{"formula": "cubic Zn4RuY", "sg": "F-43m, No. 216", "xc": "DFT (r2SCAN)", "formation energy per atom [eV atom⁻¹]": -0.33}
{"formula": "Fe3Co3Pd2", "sg": "P4mm", "case": "at 12 GPa", "xc": "TM", "net spin moment [μB/atom]": 1.75}
{"formula": "rhombohedral GaSc3Ca2B4O14", "sg": "R3, No. 146", "xc": "DFT-PBEsol", "electron effective mass m* [mₑ]": 0.66}
{"formula": "Sc3NiZn2", "sg": "P-3m1", "case": "at 6 GPa", "xc": "PET-MAD-S 1.6 (machine-learned potential)", "volume [Å³ per atom]": 16.4}
{"formula": "trigonal InAl7As8", "sg": "P-3m1, No. 164", "xc": "MACE-MPA-0 (machine-learned potential)", "volume [Å³ per atom]": 19.3}
{"formula": "PbZrO3", "sg": "Amm2", "case": "+4.5% shear strain between [100] and [010]", "xc": "hybrid DFT (HSE06)", "calculated direct band gap [eV]": 3.937, "directional harmonic mean hole mass ⟨1/mh*⟩⁻¹ [mₑ]": 0.565, "ΔE vs. the undeformed cell [meV/atom]": 6.892, "tangential stress [GPa]": 3.363}
{"formula": "cubic TlAgPdZr", "sg": "F-43m, No. 216", "xc": "DFT (r2SCAN)", "volume [Å³ per atom]": 18.9}
{"formula": "tetragonal Ir9CrV2", "sg": "P4/mmm, No. 123", "xc": "DFT (r2SCAN)", "elastic constant C13 [GPa]": 221.0, "elastic constant C33 [GPa]": 559.3, "elastic constant C44 [GPa]": 273.6, "highest spin moment of any atom [μB]": 2.492, "Poisson's ratio νH in the Hill approximation": 0.223, "isotropic aggregate VP [km s⁻¹]": 5.799}
{"formula": "ZrVSnS6", "sg": "P3m1", "xc": "DFT (LDA)", "net spin moment [μB/atom]": 0.11}
{"formula": "cubic PdPt7", "sg": "Fm-3m, No. 225", "case": "at 6 gigapascals", "xc": "WC", "DOS near EF (about ±0.2 eV) [states/eV per atom]": 1.816}
{"formula": "orthorhombic C5H5Br2N", "sg": "Pca2_1, No. 29", "xc": "r2SCAN+rVV10", "calculated Eg [eV]": 2.75}
{"formula": "KNaZn3O4", "sg": "Cm", "case": "+2.25% biaxial strain in the (001) plane, other dimensions held", "xc": "DFT-PBEsol", "remark": "doubtful", "directional harmonic mean hole mass ⟨1/mh*⟩⁻¹ [mₑ]": 1.039}
{"formula": "monoclinic Zn3Au4Mn2", "sg": "C2/m, No. 12", "xc": "DFT (r2SCAN)", "calculated Eg [eV]": 0.00}
{"formula": "tetragonal Zn2Au2La", "sg": "I4/mmm, No. 139", "xc": "hybrid DFT (HSE06)", "DOS near EF (about ±0.2 eV) [states/eV per atom]": 0.517}
{"formula": "trigonal Sn4CuPdNi2", "sg": "P-3m1, No. 164", "xc": "DFT (r2SCAN)", "DOS near EF (about ±0.2 eV) [states/eV per atom]": 0.470}
{"formula": "cubic AlNiNbTa", "sg": "F-43m, No. 216", "xc": "DFT-PBEsol", "lowest ω_opt(Γ) (< 0 if imaginary) [1/cm]": 97.35}
{"formula": "trigonal magnesium sulphide (MgS)", "sg": "P3m1, No. 156", "xc": "hybrid DFT (HSE06)", "calculated direct band gap [eV]": 4.523}
{"formula": "MgCd2Cu2O5", "sg": "Cm", "xc": "PET-OMat-S (machine-learned potential)", "remark": "not the ground state", "Voigt–Reuss–Hill shear modulus [GPa]": 28.66, "Hill Young's modulus EH [GPa]": 78.52, "Poisson's ratio νH in the Hill approximation": 0.370, "isotropic aggregate VP [km s⁻¹]": 4.883, "transverse sound velocity vt of the polycrystalline aggregate [km s⁻¹]": 2.220, "Debye temperature from elastic constants [K]": 316.7}
{"formula": "triclinic Al2Rb2Se3S", "sg": "P1, No. 1", "xc": "hybrid DFT (HSE06)", "volume [Å³ per atom]": 32.0}
{"formula": "rhombohedral NiCoMn5", "sg": "R3m, No. 160", "xc": "MEAM (force field)", "incompressibility [GPa]": 152}
{"formula": "monoclinic YbLaH2O4", "sg": "Pm, No. 6", "case": "(100) biaxial strain, ε = -2.4%", "xc": "r2SCAN+rVV10", "remark": "4f levels left out", "calculated direct band gap [eV]": 4.446}
{"formula": "rhombohedral GaB4P5", "sg": "R3m, No. 160", "case": "(0001) biaxial strain, ε = -0.5%", "xc": "DFT (r2SCAN)", "DOS near EF (about ±0.2 eV) [states/eV per atom]": 0.077, "ΔE vs. the undeformed cell [meV/atom]": 0.789, "mean biaxial stress (tension positive) [GPa]": -1.669}
{"formula": "rhombohedral V2Ti2C3", "sg": "R3m, No. 160", "case": "(0001) biaxial strain, ε = -1%", "xc": "PET-OMat-S (machine-learned potential)", "ΔE vs. the undeformed cell [meV/atom]": 2.788, "mean biaxial stress (tension positive) [GPa]": -4.234}
{"formula": "trigonal In4NAsP2", "sg": "P3m1, No. 156", "xc": "PET-OMat-S (machine-learned potential)", "volume [Å³ per atom]": 24.5}